Task: estimate the PBEsol ΔSCF on r2SCAN geometries result for Sc on Y's site in cubic Y2O3 (Ia-3) (charge 0, on the Y site with 6 O at 2.28 Å, atom: O with 1 Sc at 2.18 Å and 3 Y at 2.26 to 2.33 Å, 2.2 Å from the defect) (remark: such values missed their lab check).
Answer: core-level O 1s binding-energy shift (relative to the perfect crystal) -0.06 eV

Task: estimate the ωB97M-V/SMD//B3LYP-D4 result for Si-Ge bond oxidation in an aqueous medium with ClO⁻ as the oxidant (SiGe represented by a SiH(GeH3)(OH)-GeH3 cluster) (single-step oxidation in 1 M etchant, 3 extra water molecules treated explicitly) (remark: this method missed its lab check; the change with temperature is unreliable; only the oxidant's O transfer was searched, and its Cl transfer may be much faster; ωB97M-V's barriers for Ge and SiGe are far above those from measured etch rates).
Answer: Gibbs energy barrier at 80 °C (largest rise from the reactants or any minimum reached first) 50.6 kJ/mol and log10 of the Eyring rate per bond in s⁻¹ (80 °C, 1 mol/L of etchant) 5.4